First-principles data

Ni3FeCr (C2/m) | DFT (r2SCAN) | energy of formation 0.02 eV/atom
BaPd2Sb2 (P21/m) | r2SCAN+rVV10 | energy of formation -0.87 eV/atom
CuMgRhO4 (Imma) | r2SCAN+U | energy of formation -1.48 eV/atom
Ga2LaGe2 (I4/mmm) | DFT (r2SCAN) | energy of formation -0.44 eV/atom